Computed values

According to r²SCAN, Li2PtSi (P4/nmm, no. 129) has a crystallographic density Dx of 7.25 g/cm^3, a formation energy ΔEcp relative to the most competing phases of 147 meV atom⁻¹, an atomization energy per atom of 3.95 eV atom⁻¹ and a DOS at the Fermi level of 0.31 per eV per atom.
According to r²SCAN, La4Lu (R-3m, no. 166) has a formation energy per atom of 0.03 eV atom⁻¹.
According to r²SCAN, LiSb2 (Fm-3m, no. 225) has a spectral width of the transparent region above the lowest plasmon frequency of 0.45 eV, a bandwidth of hyperbolic dispersion of 0.00 eV, a chroma √(a*² + b*²) of 1, a lightness index L* of 98, a redness (a*) of 0.00 and a yellowness (b*) of 1.
According to r²SCAN, Li3(N3)Br2 (C2/m, no. 12) has an electronic part of the relative permittivity (εel) of 3.03, a minimum optical vibrational frequency of 73 cm⁻¹, a highest Γ-point phonon frequency including LO–TO splitting of 2228 cm⁻¹ and an in-phase vibration frequency of Li and its periodic replicas of 239 cm⁻¹.